First-principles data

tetragonal IrNi$_{2}$Cr in I-4m2 was studied in r2SCAN meta-GGA, where its interband ε2 (3 eV) equals 23 and its interband ε2 (5 eV) equals 6.5.

AuCu3-type Pd$_{3}$Lu was studied in r2SCAN meta-GGA, where its interband ε2 (3 eV) equals 28 and its interband ε2 (5 eV) equals 8.6.